r²SCAN+rVV10 gives cubic YSb(100) on top of tetragonal TiAl3(001) a work of separation per unit area of 1.84 J/m², a smallest cross-interface atomic separation of 2.73 Å and a contact potential difference Φ(YSb) − Φ(TiAl3) of -0.26 eV.

dielectric-dependent PBE0 predicts that the a-In0.8Mg0.2O1.4/WSe2 monolayer heterojunction (remark: a learned potential made the glass; this method failed its lab check) has a theoretical electronic band gap of the insulating layer of 2.831 eV.